Simulation summary

| Formula | Space group | Case | Method | Remark | Result |
|---|---|---|---|---|---|
| diamond cubic Si | Fd-3m, cubic | Al_i, charge +2, spin 1/2, about Td symmetry, nucleus: Si with 4 Si at 2.36 to 2.43 Å and 1 Al at 2.48 Å, 2.48 Å from the atom with the most spin, mean of 4 alike | DD-PBE0 on HSE06 geometries | the isotropic part lacks core polarization | isotropic ²⁹Si hyperfine coupling a -56.6 MHz; axial ²⁹Si hyperfine coupling b (A∥ = a + 2b) 0.39 MHz |
| the reactant complex of the gas-phase reaction HfCl4 + SiH(NH2)3 → HfHCl3 + SiCl(NH2)3 | - | singlet; second reactant: a molecular model of a hydride on nitride; surface modeled: silicon nitride | PW6B95-D3(BJ)//ωB97X-D3(BJ) | not checked against measurements | enthalpy at 298 K relative to the separated reactants -148.6 kJ/mol |
| SiO2(101) (α-cristobalite) with a surface hydroxyl density of 4.9 nm⁻² in the form of single silanols | - | etch step (*CH2)2(*O)SiF + HCl(g) → (*CH2)(*O)SiClF + *CH3 (HCl breaking the Si-C back bond; CH2 in place of two of the site's O neighbours), 1.63 nm² cell | transition-state theory on HSE06-D3(BJ)//r2SCAN+rVV10 | r2SCAN+rVV10 missed its lab check on barriers | log10 of the rate of crossing the barrier in s⁻¹ (from the gas at 1 Torr, per free site, 25 °C) -25.2; log10 of the rate of crossing the barrier in s⁻¹ (from the gas at 1 Torr, per free site, 250 °C) -13.4; log10 of the rate of crossing the barrier in s⁻¹ (from the gas at 1 Torr, per free site, 600 °C) -7.1; log10 of the rate constant of crossing the barrier in s⁻¹ (from the adsorbed state, 25 °C) -23.3; log10 of the rate constant of crossing the barrier in s⁻¹ (from the adsorbed state, 250 °C) -8.2; log10 of the rate constant of crossing the barrier in s⁻¹ (from the adsorbed state, 600 °C) -0.2 |
| Pd5Pb3 | C2/c, monoclinic | r2SCAN structure, axes c < b < a | LAK + Boltzmann transport with a constant mean free path | the same calculation in r2SCAN missed its lab check | ordinary weak-field Hall coefficient at 295 K (negative if electron-like) (averaged over directions) -0.143 ×10⁻¹⁰ m³/C |
| Ag | Fm-3m, cubic | freestanding 0.78-nm-diameter nanowire oriented along the [110] direction, 8 atoms per repeat, 300 K, current along the wire | r2SCAN | not checked against measurements | ballistic conductance (Fermi level shifted by -0.2 eV) 5.98 G₀; ballistic conductance (Fermi level shifted by -0.1 eV) 6.00 G₀; ballistic conductance (Fermi level shifted by +0.1 eV) 5.73 G₀; ballistic conductance (Fermi level shifted by +0.2 eV) 5.11 G₀ |
| bond scission of adsorbed CH2OH that gives CHOH* and H* on molybdenum (110) | - | - | optB88-vdW//rev-vdW-DF2 | not checked against measurements | reaction energy (each species adsorbed separately) -0.16 eV |
| amorphous In-Ga-Zn oxide (In:Ga:Zn = 1:1:4) | - | Zn atom (neighbours O at 1.91, 2.03 and 2.13 Å; H at 1.63 Å; nearest metal Zn at 2.93 Å; 1.63 Å from the defect) at interstitial H (charge -1; as H on metal; nearest metals Zn at 1.6 Å, Zn at 2.0 Å, Zn at 2.5 Å, Zn at 2.7 Å and Zn at 3.1 Å) | r2SCAN | not checked against measurements; a learned potential made the glass; usually not the lowest form at this charge; without the cell's charged background, about 0.2 eV higher per unit of positive charge; with the core hole its sign may differ | initial-state Zn 1s binding-energy shift (relative to its element's mean in the defect-free film) 0.28 eV; initial-state Zn 1s binding-energy shift (relative to the same atom without the defect) 0.00 eV |
| gaseous HfH(NMe2) | - | name: (dimethylamido)hydridohafnium | ωB97M-V//ωB97X-D3(BJ) | the spin-orbit correction may lower a closed shell slightly too much | Hf 6s share of the orbital emptied by vertical ionization 49 %; Hf 5d share of the orbital emptied by vertical ionization 41 %; share of the orbital emptied by vertical ionization that lies outside the free atoms' occupied shells 6 %; root-mean-square radius of the orbital emptied by vertical ionization 1.8 Å |
| gas-phase reaction NiCl → Ni + Cl | - | - | a collision-limit estimate on r2SCAN-D4//PBE0-D3(BJ) | not checked against measurements; a ground state's spin is unsure | log10 of an upper bound on the high-pressure rate constant in s⁻¹ (200 °C) -25.9; log10 of an upper bound on the high-pressure rate constant in s⁻¹ (300 °C) -18.8; log10 of an upper bound on the high-pressure rate constant in s⁻¹ (400 °C) -13.7 |
| amorphous WO3 slab with a surface OH density of 4.1 per nm², modeling the native oxide on tungsten | - | reaction Mo(NtBu)2(NMe2)2 → Mo(NtBu)2(NMe2)* + NMe2* (Mo(NtBu)2(NMe2)2 = bis(tert-butylimido)bis(dimethylamido)molybdenum), 1.46 nm² cell | HSE06-D3(BJ)//r2SCAN+rVV10 | r2SCAN+rVV10 missed its lab check on barriers; a lower path may exist; one patch of a glass that a learned potential made | activation barrier (from the adsorbed state) 0.19 eV; transition-state energy (relative to the separated reactants) -1.11 eV |
| the reaction Ti(NH3)Cl2* → Ti(HCl)(NH2)Cl* on N/Ti-terminated TiN(100) | - | - | rev-vdW-DF2 | this method puts whole depositions too far uphill | reaction energy (each species adsorbed separately) 1.54 eV |
| the gas-phase dissociative ionization e⁻ + BH(OMe) → BH + OCH3⁺ (rearranged) + 2 e⁻ | - | - | r2SCAN-D4//ωB97X-D3(BJ) | not checked against measurements | thermochemical threshold energy at 0 K 12.82 eV |
| F in place of O at the 180° domain wall on (100) in tetragonal PbTiO3 | - | with a and b clamped to SrTiO3, charge +1, defect at (0.5, 0.5, 0) of the non-polar parent's cell, one defect per 65 Å² of wall | r2SCAN on r2SCAN+rVV10 geometries | not checked against measurements; uncorrected for its images' field, which can attract the wall | binding energy to the wall (positive if they attract) 0.164 eV; size of its energy difference between the two domains 0.001 eV |
| amorphous Al2O3 film on amorphous In3GaZn2O8 | - | O atom (bonded to 2 Al at 1.75 to 1.91 Å and 1 In at 2.21 Å; 2.5 Å from the defect's centre; 0.9 Å into the amorphous Al2O3 from the interface) at an O vacancy (charge 0; 0.1 Å into the amorphous In3GaZn2O8 from the interface) in a stack | PBEsol ΔSCF on HSE06 geometries | atoms' shifts narrowly missed their lab check; one small model of the interface; not converged with the cell's size | core-level O 1s binding-energy shift (relative to the same atom without the defect) 0.40 eV; initial-state part of the O 1s shift (relative to the same atom without the defect) 0.72 eV; final-state (screening) part of the O 1s shift (relative to the same atom without the defect) -0.32 eV |
| Ge(100)-2×1 saturated with one OH and one H per dimer (OH groups aligned on one side of the row) | - | band of the antisymmetric C-H stretch of CH3 bonded to C (6 modes per cell) at the reacting site after the step O-H* + Hf(NEtMe)4 → O-Hf(NEtMe)3* + HNEtMe, 1.3 nm² cell | PBEsol | the product may have lower forms | mean length of the stretching bonds 1.104 Å |
| reaction CH3OH* + O* → CH3O* + OH* on the W(110) surface | - | - | harmonic transition-state theory on r2SCAN+rVV10//rev-vdW-DF2 | the same calculation in rev-vdW-DF2 missed its lab check on barriers | log10 of the backward rate constant in s⁻¹ (300 °C, per site at unit coverages) 8.9 |
| a Ga vacancy near the interface of pseudomorphic Al0.5Ga0.5N on GaN(0001) | - | 6.0 Å into the Al0.5Ga0.5N from interface 2, the N face, (000-1), of GaN against Al0.5Ga0.5N, at a site bonded to 4 N | TASK | one site in one model; one charge is only metastable; a broken-symmetry spin state; the same calculation in HSE06 missed its lab check | transition level above valence band of GaN (+1/0) -0.23 eV |
| Co | Fm-3m, cubic | C bound to a monovacancy, ferromagnetic | PBEsol on rescaled RPBE geometries | not checked against measurements | log10 of the vacancies per host atom needed to trap half of the C (100 °C) -3.2; log10 of the vacancies per host atom needed to trap half of the C (400 °C) -2.2; log10 of the vacancies per host atom needed to trap half of the C (800 °C) -1.7 |
| amorphous In-Ga-Zn oxide (In:Ga:Zn = 1:1:2) | - | O atom (neighbours Zn at 1.94 Å (which has 4 O), Zn at 2.10 Å (5 O), In at 2.18 Å (5 O), In at 2.30 Å (6 O)), defect-free, quenched sample 3 | HSE06 ΔSCF on r2SCAN geometries | not checked against measurements; a learned potential made the glass | core-level O 1s binding-energy shift (relative to its element's mean in the defect-free film) -0.12 eV |
| hydroxylated wurtzite ZnO(0001) (5.6 bridging OH/nm²) | - | C atom (in C5H7O2; bonded to 3 H and C; one of 2 alike) of reacted acetylacetone (enol) (split into C5H7O2 (on Zn) and H (on O)), coverage 0.92 per nm² | r2SCAN on r2SCAN+rVV10 geometries | the slab has an unscreened polarization field; other products may be lower | Bader charge of C (ground state) 0.01 e; Bader charge of C (with the core hole, counting its charge) -1.11 e; adsorbate's gain of Bader electrons with the core hole (which overstates the charge transfer) 0.13; range of the initial-state C 1s shifts over the like atoms (highest less lowest) 0.05 eV |
| θ-Al2O3 | - | Va_O–N_O center, in the lowest form on its migration path | HSE06 | a rival form or path lies close; not checked against measurements | relaxation volume (charge +1, Fermi level at the valence band top) 3.4 Å³; relaxation volume (charge +1, Fermi level at the conduction band bottom) 10.6 Å³ |
| a-In–Ga–Zn–O with cation ratio In:Ga:Zn = 1:4:1 | - | O atom (bonded to 2 Ga and 1 Zn; 3.31 Å from the defect) at an O vacancy holding two H (charge +2; as one H on metal and a hydroxyl; the missing O was bonded to 3 Ga; nearest metals Ga at 1.8 Å, Ga at 2.4 Å, Ga at 2.8 Å, Ga at 2.9 Å and Ga at 3.1 Å) | HSE06 on r2SCAN geometries | such values missed their lab check; a learned potential made the glass | quadrupole coupling C_Q of ¹⁷O 4.78 MHz |
| gas-phase reaction Cu(acac)2 → Cu(acac) + acac | - | acac: acetylacetonato | r2SCAN-D4//PBE0-D3(BJ) | not checked against measurements | bond dissociation enthalpy at 298 K 331.0 kJ/mol |
| gas-phase ligand-exchange reaction Al(CH3)2Cl + Si2H6 → AlH(CH3)2 + SiH3SiH2Cl | - | - | transition-state theory with Eckart tunneling on ωB97M-V//ωB97X-D3(BJ) | not checked against measurements | log10 of the reaction probability per collision (100 °C, high-pressure limit) -16.6; log10 of the reaction probability per collision (200 °C, high-pressure limit) -14.2; log10 of the reaction probability per collision (300 °C, high-pressure limit) -12.6; log10 of the reaction probability per collision (400 °C, high-pressure limit) -11.5 |
| gas-phase dissociative ionization e⁻ + GeMe(OH)2 → GeMe(OH)⁺ + OH + 2 e⁻ | - | - | B2GP-PLYP-D3(BJ)//ωB97X-D3(BJ) | not checked against measurements | thermochemical threshold energy at 0 K 11.16 eV |
| a-GaZnO (Ga:Zn = 1:5) | - | O atom (of those within 4 Å) whose 1s level changes most at an O vacancy (charge +2) | r2SCAN ΔSCF | not checked against measurements; a learned potential made the glass; some sites include a lasting rearrangement of the glass | scatter (1σ) of the core-level O 1s binding-energy shift (over 8 sites) 0.64 eV |
| [RuO2F2(H2O)] dissolved in water | - | trigonal bipyramidal, triplet | ωB97M-V/SMD//B3LYP-D4 with no outer waters | - | HOMO energy -10.644 eV; LUMO energy (may be a diffuse state) -2.244 eV; continuum solvation energy -98.4 kJ/mol; dipole moment 9.46 D |
| gas-phase reaction Ti(CH2SiMe3)Cl3 → TiCl3 + CH2SiMe3 | - | - | a collision-limit estimate on PBE0-D3(BJ) | not checked against measurements | log10 of an upper bound on the high-pressure rate constant in s⁻¹ (200 °C) -5.2; log10 of an upper bound on the high-pressure rate constant in s⁻¹ (300 °C) -0.8; log10 of an upper bound on the high-pressure rate constant in s⁻¹ (400 °C) 2.3 |
| bare Ru(0001) | - | ordered monolayer of the thiol C10H5F17S (R-SH → RS* + ½ H2, R = 1H,1H,2H,2H-perfluorodecyl), 2.27 molecules per nm², 1 per cell | r2SCAN+rVV10 on rev-vdW-DF2 geometries | not checked against measurements | reaction energy per molecule (from the uncoated surface and the gas, negative if favourable) -3.15 eV; work function of the uncoated surface 5.16 eV |
| pristine RuAl(110) | - | Nb atom (bonded to 5 Cl, and to Al of the surface) of intact adsorbed NbCl5, coverage 1.00 per nm² | RPBE ΔSCF on r2SCAN+rVV10 geometries | not checked against measurements; at best metastable, as a reacted form is lower; less sure for a transition metal in a compound | core-level Nb 3d5/2 binding-energy shift (relative to Nb bonded to 5 Cl in gaseous NbCl5, after adding the adsorbate-free surface's work function) -5.08 eV |
| otherwise bare Si0.5Ge0.5(001)-2×1 surface, biaxially strained by −2.0% to match the in-plane lattice of Si | - | reaction SiH2CH3* → SiH2* + CH3* (decomposition of an adsorbed fragment; the group's CH3 moves to a surface Si atom that is three or more bonds from its site, and its Si atom bonds to a surface Ge atom that is two bonds from its site) at the two atoms of one dimer (Si-SiH2CH3 and Si-H), 2.36 nm² cell | r2SCAN+rVV10 | not checked against measurements; a state with two lone dangling bonds may have a lower, spin-polarized form; one random arrangement of the alloy | reaction energy -0.30 eV |
| reaction NH3* + O* → NH2* + OH* on the Ni(111) surface | - | - | harmonic transition-state theory on RPBE//rev-vdW-DF2 | - | log10 of the backward rate constant in s⁻¹ (300 °C, per site at unit coverages) 8.2 |